According to PET-OMat-S (machine-learned potential), TaRu (space group P4/mmm, #123) has a G_VRH of 65.88 GPa, a Young's modulus (Voigt–Reuss–Hill average) of 181.4 GPa, an elastic stiffness c11 of 360.7 GPa, an elastic stiffness c12 of 195.3 GPa, an elastic stiffness c13 of 192.0 GPa and an elastic stiffness c33 of 336.2 GPa. Experimentally, it has a Young's modulus of 250 GPa (L1_0).